Simulation summary

HfSb (P213) by r²SCAN → crystallographic density Dx 11.29 g/cm^3, energy above the convex hull of competing phases 12 meV atom⁻¹, atomisation energy per atom 5.07 eV/atom, total DOS at the Fermi energy 0.40 per eV per atom
a-HfSiO4/AuZr interface by r2SCAN with HSE06 band edges (remark: a learned potential made the glass; doubtful) → φBp 4.76 eV
Fm-3m TbTe(100) on Fd-3m Lu2Ti2O7(100) by r2SCAN+rVV10 with HSE06 band edges (remark: this method failed a lab check: a barrier's change between two metals on one substrate; 4f levels left out) → φBn 0.444 eV, φBp 3.83 eV
HgCdTe2 (001) [zincblende (100)] deposited on AgScO2 (01-12) by r2SCAN+rVV10 → ideal work of separation (W_sep) 0.500 J m⁻², shortest nearest-neighbor distance across the interface 2.47 angstrom, interface dipole potential step ΔV 0.242 eV
YCuS2 (001)/SnSe (100) [Pnma] by r2SCAN+rVV10 with HSE06 band edges → VBO (YCuS2 − SnSe) -1.30 eV, CBO (YCuS2 − SnSe) 0.369 eV
ZnxCd1−xSe (x = 0.875)/Zn0.75Mg0.25S0.375Se0.625 heterojunction, strained to Zn0.875Cd0.125Se (001) by HSE06 + SOC → CBO (Zn0.75Mg0.25S0.375Se0.625 − Zn0.875Cd0.125Se) 0.233 eV, VBO (Zn0.875Cd0.125Se − Zn0.75Mg0.25S0.375Se0.625) 0.342 eV, calculated band gap Eg of Zn0.875Cd0.125Se 2.14 eV, calculated band gap Eg of Zn0.75Mg0.25S0.375Se0.625 2.72 eV
P-3m1 Sb2Te(0001) on Pmc21 AlGaN2(100) [wurtzite (11-20)] by r2SCAN+rVV10 → shortest nearest-neighbor distance across the interface 2.37 angstrom, interface dipole potential step ΔV -0.179 eV
vertical HfSe2/MoS2 heterostructure of monolayers by r2SCAN+rVV10 with HSE06 band edges → CBO (HfSe2 − MoS2) -0.578 eV